At the r²SCAN on HSE06 geometries level, ruthenium in an interstitial position (Ru_i) in alpha-Al2O3 (charge -1, spin 1/2, about C1 symmetry, nucleus: Al with 6 O at 1.80 to 1.99 Å, 4.55 Å from the atom with the most spin) (remark: this charge is never the stable one; the isotropic part lacks core polarization) shows an isotropic ²⁷Al HFCC of 35.3 MHz and a ²⁷Al dipolar hyperfine coupling b (A∥ = a_iso + 2b) of 1.82 MHz.
According to DD-PBE0 on HSE06 geometries, a calcium–lithium defect pair (CaAl–LiAl) in AlN (charge 0, spin 1/2, about C1 symmetry, nucleus: Al with 4 N at 1.84 to 1.96 Å, 2.79 Å from the atom with the most spin) (remark: the isotropic part lacks core polarization) has an isotropic ²⁷Al HFCC of -6.09 MHz and a ²⁷Al dipolar hyperfine coupling b (A∥ = a_iso + 2b) of 2.03 MHz.